According to SevenNet-l3i5 (machine-learned potential), BCGa2V4 [Pm] has an energy of mixing from V2GaC and V2GaB in the R3m structure of 0.630 meV/atom.